La2Ni2Ga (C2/c) by r2SCAN -> interband contribution to ε2 at 3 eV 15, interband contribution to ε2 at 5 eV 7.1
ordered Hf0.9375Zr0.0625 (P-6m2) by r2SCAN -> interband contribution to ε2 at 0.5 eV 8.3, interband contribution to ε2 at 0.75 eV 30, interband contribution to ε2 at 1 eV 46, interband contribution to ε2 at 1.25 eV 29, interband contribution to ε2 at 1.5 eV 24, interband contribution to ε2 at 2 eV 27
Y8Ru3Au2 (Cmmm) by r2SCAN -> Y 4d projected DOS at the Fermi level (states/eV per Y atom) 0.70, Ru 4d projected DOS at the Fermi level (states/eV per Ru atom) 0.29, Au 5d projected DOS at the Fermi level (states/eV per Au atom) 0.051
Ta2W (I4/mmm) by r2SCAN -> volume-specific absorption cross-section σ_abs/V of a small sphere in H₂O (400–700 nm) 13 μm²/μm³, volume-specific absorption cross-section σ_abs/V of a small sphere in H₂O (700–1350 nm) 5.7 μm²/μm³
TlAc2PuO8 (P2/m) by r2SCAN shifted to the HSE06 gap -> refractive index n (λ → ∞) 2.22, electronic contribution to the dielectric constant 4.92, index of refraction n for 589 nm light 2.34, long-wavelength birefringence 0.250, optical anisotropy Δn (589 nm) 0.266, νd 12
CsRbAgBi (P21/m) by r2SCAN+rVV10 -> atomic volume 40.4 Å³ per atom
Cu2CdB2O6 (P21/c) by r2SCAN -> electron effective mass 29.00 m_0
Bi2(SeO4)(TeO3)2 (C2/c) by r2SCAN -> shear modulus G 21.5 GPa, modulus of elasticity in tension 53.9 GPa, ν 0.25, ρ_calc 6.49 g/cm³, bulk modulus of elasticity 34.2 GPa, universal anisotropy 1.4 [experiment: density = 6.807 g/cm³ (calculated from unit cell, X-ray)]
V8Cr2Mn (C2/m) by r2SCAN -> ρ_calc 6.73 g/cm³
Mg2RuGe2 (C2/m) by r2SCAN -> principal EFG component Vzz at the Ru site -5.52 ×10²¹ V/m², Ru quadrupolar asymmetry parameter ηQ 0.57, magnitude of CQ(Ru) 61.5 MHz, highest zero-field quadrupole resonance frequency of the Ru nuclei 17.4 MHz
Cs2Pb(SeO3)2 (R-3m) by r2SCAN -> r2SCAN band gap before spin-orbit correction 3.54 eV
AgAs15 (P-1) by HSE06 -> calculated min. direct gap 1.33 eV, calculated energy gap including spin-orbit interaction 0.97 eV
Pb2SeS (R-3m) by r2SCAN+rVV10 -> shortest Pb–S distance 2.98 angstrom, shortest Pb–Se distance 3.06 angstrom
Y4RhInGe4 (C2/m) by r2SCAN -> calculated band gap 0.00 eV
Sc3Zn5 (I4/mmm) by r2SCAN -> unscreened plasma energy of the conduction electrons 3.20 eV, lowest unscreened intraband plasma energy over electric-field directions 2.82 eV, energy of the lowest plasmon mode 13.56 eV, αs (opaque sample) 44 %, VLT (10 nm film) 26 %, spectral extent of optical hyperbolicity 0.00 eV
C10H10BrClN2OS (P-1) by r2SCAN+rVV10 -> magnitude of CQ(S) 34.1 MHz, highest zero-field quadrupole resonance frequency of the S nuclei 18.8 MHz, principal EFG component Vzz at the Br site 73.8 ×10²¹ V/m², Br quadrupolar asymmetry parameter ηQ 0.07, magnitude of CQ(Br) 551 MHz, highest zero-field quadrupole resonance frequency of the Br nuclei 276 MHz